Calculated properties

crystal; case; method; remark; result
thermal ALD of CoSi2 on Si-terminated CoSi2(111) from Co(acac)3, then SiHCl3, then H2; doses: 10 Pa for 2 s then 100 Pa for 10 s then 100 Pa for 10 s, with 5 s purges, acac: acetylacetonate; a mean-field microkinetic model on optB88-vdW//rev-vdW-DF2 (worse than guessing on published processes); "this model missed its lab check; growth from the precursor alone may be false; the model has no sink for the precursor's carbon, so any that stays limits growth; some by-products' volatility is assumed; no growth of CoSi2, with solid SiO2 favoured; that may be false, as this functional puts deposition too far uphill; not yet steady"; "net GPC (Co, 300 °C) 0.0095 atoms/nm²; net GPC (Si, 300 °C) 0.019 atoms/nm²"
Co growth on Co(0001) by thermal ALD, half-cycle A: CoH(PF3)4, half-cycle B: H2O; doses: 10 Pa for 2 s then 100 Pa for 10 s, with 5 s purges; a mean-field microkinetic model on optB88-vdW//rev-vdW-DF2 (worse than guessing on published processes); "this model missed its lab check; unlimited, CVD-like growth from an endless supply of gas, with solid Co3O4 favoured; not yet steady"; "net GPC (Co, 100 °C) 0.33 atoms/nm²; net GPC (Co, 200 °C) 1.1 atoms/nm²"